otherwise H-covered Si(001)-2×1, with its top layer of Ge, band of the wag of BH2 bonded to two Ge (one mode per cell) at the reacting site after the step B2H6(g) → BH3* + BH3(g) (at the two atoms of one dimer (bare Ge and bare Ge)), cell area 2.4 nm² / DFT (PBEsol) (remark: not checked against measurements; the product may have lower forms) / IR intensity per cell from the dynamic dipole normal to the surface: 0.8 km/mol
(101) surface of α-cristobalite SiO2 with 4.9 NH2 groups per nm², band of the symmetric C-H stretch of CH3 bonded to N (2 modes per cell) at the reacting site after the step N-H* + Hf(NEtMe)4 → N-Hf(NEtMe)3* + HNEtMe, cell area 1.6 nm² / DFT (PBEsol) (remark: not checked against measurements; one of several forms of this termination; the product may have lower forms) / IR intensity per cell from the dynamic dipole normal to the surface: 100 km/mol